DFT results

Within PBEsol on rescaled r²SCAN geometries, Si2 Zr1 in Cmcm, orthorhombic is found to have a bulk DOS at the Fermi level of 0.217 states/(eV atom).